Computed values

| formula | case | method | remark | result |
|---|---|---|---|---|
| OH-terminated a-SiO2, 4.1 OH/nm² | etch step (*O)2Si(OH)2 + HCl(g) → (*O)2SiCl(OH) + H2O(g) (HCl replacing OH), reactant-state bonds at one Si centre: r(Si–O) = 1.60/1.63/1.64/1.64 Å, cell area = 1.45 nm² | HSE06-D3(BJ)//r2SCAN+rVV10 | r2SCAN+rVV10 missed its lab check on barriers; one patch of a glass that a learned potential made; one site of one small amorphous model; the surface is metastable, as it has a lower form | activation barrier relative to the adsorbed state 0.90 eV; E_TS − E_separated reactants 0.54 eV; barrier for the reverse step, starting from the adsorbed products 0.25 eV |
| rebonded SB step model of otherwise clean Si(001)-(2 × 1) | reaction Br* + H* → HBr(g) (recombinative desorption) at two neighbouring rebonded atoms at a step's foot (Si-Br and Ge-H), surface supercell of 4.73 nm² | rev-vdW-DF2//r2SCAN+rVV10 | r2SCAN+rVV10 missed its lab check on barriers; a structure isn't fully relaxed; no saddle was found; the steps were kept buckled, though a level form with spins is lower in some methods | activation energy E_a 2.33 eV |
| Si(110) with a monolayer of H (one on each outermost Si atom) | etch step (*Si)(*SiH)2SiH + HBr(g) → (*SiH)2SiHBr + *SiH (HBr breaking the Si-Si back bond), in-plane cell area of 1.25 nm² | HSE06-D3(BJ)//r2SCAN+rVV10 with a CCSD(T) cluster correction | r2SCAN+rVV10 missed its lab check on barriers | activation barrier relative to the adsorbed reactants 2.38 eV; energy of the transition state with respect to the infinitely separated reactants 2.22 eV; reverse barrier 2.64 eV; effective activation energy E_a,eff (greatest rise from any state to any later state) 2.38 eV |
| otherwise H-covered AlN(0001) | reaction NH2* + H* → NH3(g) (recombinative desorption) at two neighbouring top atoms (Al-NH2 and Al-H), H on three top atoms in four, 1.00 nm² cell | HSE06-D3(BJ)//r2SCAN+rVV10 | r2SCAN+rVV10 missed its lab check on barriers; the path was followed in a higher electronic state; the surface rearranged as it relaxed | E_a 2.62 eV; ΔE‡_rev (adsorbed products → TS) 0.75 eV; overall activation energy (maximum energy increase from any state to any later state, including desorption) 4.27 eV |
| amorphous TiO2 film surface with an areal OH density of 4.1/nm² | reaction C5H13O3Si* + H2O → C5H14O3Si + OH* at a full inhibitor layer of trimethoxy(propyl)silane (bound by Si(nPr)(OMe)3 + H* → SiC5H13O2* + CH4O; 2.0 per nm²), supercell area of 1.46 nm² | r2SCAN+rVV10 | this method missed its lab check on layers' densities and losses; one patch of a glass that a learned potential made; the reference surface relaxed to a lower form | activation energy from the adsorbed state 1.28 eV; energy of the transition state with respect to the separated reactants 0.37 eV; adsorbed-product state energy with respect to the isolated reactants 0.10 eV; reaction energy from the separated reactants to the separated products 1.41 eV; reaction energy for desorption of the gaseous product 1.31 eV |
| β-Si3N4(0001) with 6.0 × 10¹⁴ cm⁻² OH and 6.0 × 10¹⁴ cm⁻² NH | reaction N-H* + RuCp2 → N-Ru(C5H5)* + CpH (RuCp2 = bis(cyclopentadienyl)ruthenium), supercell area of 1.50 nm² | optB88-vdW//r2SCAN+rVV10 | r2SCAN+rVV10 missed its lab check on barriers; a higher saddle may lie on the way; a lower path may exist; a structure isn't fully relaxed; the slab has a lower form | activation energy from the adsorbed state 2.62 eV; energy of the transition state with respect to the separated reactants 1.86 eV |
| amorphous HfO2 film surface with an areal OH density of 6.7/nm² | reaction Mo(CO)6 → Mo(CO)5* + CO, supercell area of 1.19 nm² | r2SCAN+rVV10 | this method missed its lab check on barriers; one patch of a glass that a learned potential made | activation energy from the adsorbed state 1.07 eV; energy of the transition state with respect to the separated reactants 0.32 eV |
| hydroxylated alpha-Al2O3 (0001) surface with 15.3 bridging OH groups per square nanometre | reaction O-H* + O-SiMe2(NMe2)* → (O)2SiMe2* + HNMe2 (later ligand exchange; following O-H* + SiMe2(NMe2)2 → O-SiMe2(NMe2)* + HNMe2; the grafted Si is bonded to one O of the surface), surface supercell of 1.37 nm² | r2SCAN+rVV10 | this method missed its lab check on barriers | activation energy E_a 1.00 eV; ΔE‡_rev (adsorbed products) 0.92 eV |
| monoclinic ZrO2(-111), hydroxylated (4.5 bridging OH per nm²) | reaction C6H11O* + H2O → C6H12O + OH* at a full inhibitor layer of 3-hexyne (bound by hexyne + H* → C6H11*; 3.0 per nm²), supercell area of 1.33 nm² | rev-vdW-DF2//r2SCAN+rVV10 | r2SCAN+rVV10 missed its lab check on layers' densities and losses; the top comes before the co-reactant splits | activation energy from the adsorbed state 1.47 eV; energy of the transition state with respect to the separated reactants 0.37 eV |
| otherwise H-covered 4H-SiC(0001) | reaction CH3Cl(g) → CH3* + Cl* (dissociative adsorption) at two neighbouring top atoms (bare Si and bare Si), surface supercell of 0.98 nm² | RPBE//r2SCAN+rVV10 | r2SCAN+rVV10 missed its lab check on barriers; a spin crossing wasn't calculated | activation barrier relative to the adsorbed state 0.14 eV; reverse barrier 4.22 eV; ΔE‡_overall, largest rise from any state to a subsequent one 0.38 eV |
| bare TiN(100) surface | reaction RuO4 → RuO3* + O* at a full inhibitor layer of HCOOH (bound by HCOOH → CHO2* + ½ H2; 5.6 per nm²), supercell area of 1.78 nm² | rev-vdW-DF2//r2SCAN+rVV10 | not checked against measurements; its electronic state is in doubt; the adsorbed precursor is ionized, so this holds only at about one per cell | activation energy from the adsorbed state 1.02 eV |
| Cu2O(100) model of the Cu native oxide, with 5.6 bridging OH sites per nm² | reaction C4H9S* + H2O → BuSH + OH* at a full inhibitor layer of butanethiol (bound by BuSH + OH* → C4H9S* + H2O; 5.6 per nm²), supercell area of 1.43 nm² | r2SCAN+rVV10 | this method missed its lab check on layers' densities and losses | activation energy from the adsorbed state 1.91 eV; energy of the transition state with respect to the separated reactants 1.75 eV; reaction energy from the separated reactants to the separated products 1.35 eV |
| Ge(111) covered by 1 ML Br (one per top Ge atom) | etch step (*Ge)2GeBr2 + HBr(g) → (*Ge)GeBr3 + *GeH (HBr breaking the Ge-Ge back bond; once the site has reacted with 1 Br2), cell area 1.25 nm² | RPBE//r2SCAN+rVV10 | r2SCAN+rVV10 missed its lab check on barriers; a barrierless path may exist; a higher saddle may lie on the way; an adsorbed atom starts beneath the surface; includes the strain of a crowded layer; other bonds change too; the saddle covers only a later part of the step | E_TS − E_IS 1.38 eV; E_TS − E_separated reactants -1.28 eV |